crystal; symmetry; method; result
Ti6GeN; R-3m; r2SCAN meta-GGA; "modulus of elasticity in shear 70.4 GPa; Young's modulus (Y) 182 GPa; Poisson's ratio 0.29; volumetric mass density 5.10 g/cm3; inverse volume compressibility 148 GPa; universal anisotropy index (5G_V/GR + KV/KR − 6) 0.38"
Ca2Mg5Au3; #36; r2SCAN meta-GGA; "orbital-resolved DOS at EF for Ca 3d (eV⁻¹ per Ca atom) 0.58; orbital-resolved DOS at EF for Au 5d (eV⁻¹ per Au atom) 0.041"
BaSr3Ag; #221; r2SCAN meta-GGA; heat of formation -0.10 eV per atom
Hf2MnZn; #123; r2SCAN meta-GGA; D(EF) 0.48 per eV per atom
NaVF6; C2/m; r2SCAN meta-GGA; "electric field gradient Vzz at Na -0.047 ×10²¹ V/m²; asymmetry parameter of the electric field gradient at Na 0.78; abs(CQ) for Na 0.119 MHz; highest NQR transition frequency for Na 0.065 MHz; electric field gradient Vzz at V -0.068 ×10²¹ V/m²; asymmetry parameter of the electric field gradient at V 0.03"
K2AgSbBr6; P21/c; r2SCAN+rVV10; "electric field gradient Vzz at Sb 1.16 ×10²¹ V/m²; asymmetry parameter of the electric field gradient at Sb 0.47; abs(CQ) for Sb 15.2 MHz; highest NQR transition frequency for Sb 4.38 MHz"
ordered HfAs0.25P0.75; #166; r2SCAN meta-GGA; "modulus of elasticity in shear 81.8 GPa; Young's modulus (Y) 207 GPa; Poisson's ratio 0.26; volumetric mass density 10 g/cm3; inverse volume compressibility 145 GPa; universal anisotropy index (5G_V/GR + KV/KR − 6) 1.4"
Cs2PuO5; P4/mmm; HSE06 hybrid DFT; "calculated lowest direct bandgap 2.29 eV; calculated band gap including spin-orbit coupling 1.65 eV; calculated direct band gap with SOC 1.82 eV"
C30H24O4P2; P-1; r2SCAN+rVV10; "nearest-neighbour C–H distance 1.08 angstrom; nearest-neighbour C–C distance 1.39 angstrom; nearest-neighbour C–O distance 1.40 angstrom; nearest-neighbour P–O distance 1.48 angstrom"
Y3AuC2; #194; r2SCAN meta-GGA; cell volume per atom 19.4 Å³/atom
Rh2HfAl; #123; r2SCAN meta-GGA; "spectral position of the reflectivity minimum 520 nm; dip reflectance 37 %"
Pd2Ag2Bi; #12; r2SCAN meta-GGA; "Re εr at 633 nm wavelength -6.2; imaginary part of the dielectric constant at a wavelength of 633 nm 17"
LaCu2In2; I4/mmm; r2SCAN meta-GGA; heat of formation -0.38 eV per atom
AgScSnSeS2; #63; r2SCAN meta-GGA; "E_above_hull 88 meV atom⁻¹; cohesive energy of the solid 4.12 eV per atom; volumetric mass density 4.93 g/cm3; formation energy with SOC -1.019 eV per atom"
La2FeCo3; #63; r2SCAN meta-GGA; "occupation n_3d per Fe atom 6.6; EF-referenced center of mass of the occupied Fe 3d partial DOS -2.76 eV"
ordered Hf0.25Ti0.75Pd3; #123; r2SCAN meta-GGA; "electric field gradient Vzz at Hf -0.40 ×10²¹ V/m²; asymmetry parameter of the electric field gradient at Hf 0.00; abs(CQ) for Hf 32.6 MHz; highest NQR transition frequency for Hf 6.98 MHz"
LaPu2I6; C2/m; r2SCAN+rVV10; heat of formation -1.44 eV per atom
maricite NaCoPO4; -; r2SCAN+U; "abs(CQ) for Co 83.8 MHz; highest NQR transition frequency for Co 16.6 MHz; electric field gradient Vzz at P -0.79 ×10²¹ V/m²; asymmetry parameter of the electric field gradient at P 0.56"
ordered Rb0.5Li0.5PuBr4; #10; r2SCAN+rVV10 shifted to the HSE06 gap; "n (λ = 589 nm, E at 35° to a) 1.73; refractive index (589 nm, 40° from c) 1.82; refractive index along the b axis at 589 nm 1.82"
AgAu7In2Sn2; #139; r2SCAN meta-GGA; "interband contribution to ε2 at 0.5 eV 140; interband contribution to ε2 at 0.75 eV 74; interband contribution to ε2 at 1 eV 65; interband contribution to ε2 at 1.25 eV 43; interband contribution to ε2 at 1.5 eV 30; interband contribution to ε2 at 2 eV 14"
RbAcHgO3; #11; r2SCAN + spin-orbit coupling; "valence-band spin-splitting energy 0.00 meV; valence-band spin-splitting coefficient α 0.00 eV Å; magnitude of the conduction-band spin splitting 0.00 meV; coefficient α of the linear-in-k spin splitting in the conduction band 0.00 eV Å"
LiAcHf2N4; #63; r2SCAN meta-GGA; energy offset between the first and second valence bands 0.02 eV
Y2Ag; #62; r2SCAN meta-GGA; ρλ along the worst axis 38.8 ×10⁻¹⁶ Ω m²
Mg3RhAu; #63; r2SCAN meta-GGA; ρλ along the worst axis 21.8 ×10⁻¹⁶ Ω m²